At the r²SCAN level, a Ga atom (bonded to 4 O; 3.13 Å from the defect) at an O vacancy holding one H (charge +1; as H on metal; the missing O was bonded to 3 Ga; nearest metals Ga at 1.6 Å, Ga at 2.8 Å, Ga at 2.9 Å, In at 3.1 Å and Ga at 3.5 Å) in a-InGaO (In:Ga = 1:2) (remark: such values missed their lab check; a learned potential made the glass; the sign means little, as η is near 1) shows a quadrupole coupling C_Q of ⁷¹Ga of 17.4 MHz and a field-gradient asymmetry η of 1.

At the r²SCAN level, a Ga atom (bonded to 4 O; 3.10 Å from the defect) at an O vacancy (charge +2; the missing O was bonded to 3 Ga; nearest metals Ga at 1.9 Å, Ga at 2.8 Å, Ga at 2.9 Å, Ga at 3.1 Å and Ga at 3.6 Å) in a-GaZnO (Ga:Zn = 5:1) (remark: such values missed their lab check; a learned potential made the glass; includes a lasting rearrangement of the glass; the sign means little, as η is near 1) shows a quadrupole coupling C_Q of ⁷¹Ga of -26.8 MHz and a field-gradient asymmetry η of 0.98.